HSE06 hybrid DFT predicts that orthorhombic Ca5In2P6 [Pbam, #55] has a calculated E_g of 1.18 eV.